DFT results

PBEsol ΔSCF on HSE06 geometries predicts that an Al atom (bonded to 4 As at 2.46 Å; 6.4 Å into the AlAs from the interface) in a stack of pseudomorphic AlAs/GaAs(001) (remark: atoms' shifts narrowly missed their lab check; one small model of the interface; the frozen core made Al's shifts 12% off in test molecules) has an Al 2p core-level shift with respect to the mean binding energy in the AlAs interior of 0.00 eV, an initial-state (IS) term of the Al 2p core-level shift (CLS) with the mean line inside the AlAs set to zero of 0.00 eV and a total minus initial-state Al 2p core-level shift (both relative to the mean line inside the AlAs) of 0.00 eV.
DD-PBE0 on HSE06 geometries gives substitutional chromium on the gallium site in β-Ga2O3 (charge +1, spin 1, on the Ga site with 6 O at a mean 2.00 Å, about Cs symmetry, nucleus: Ga with 4 O at 1.83 to 1.89 Å, 3.44 Å from the atom with the most spin, mean of 2 alike) (remark: the isotropic part lacks core polarization) a gallium-69 contact hyperfine constant of 4.43 MHz and a ⁶⁹Ga anisotropic hyperfine parameter b (A∥ = a + 2b) of 0.62 MHz.
rev-vdW-DF2 predicts that the elementary step CH3C(C)C* + * → CH3CC* + C* on Ir(111) (remark: this method missed its lab check) has an energy barrier for the surface reaction from the adsorbed initial state of 1.10 eV.
r2SCAN+rVV10 gives one HF molecule on free-standing monolayer h-BN with a triangular nine-atom hole (six B and three N) whose 9 rim atoms each carry one H (at the transition state for passing through) (remark: a lower path may be missing) a computed E_LUMO − E_HOMO at Γ (96 sheet atoms per periodic cell) of 4.59 eV.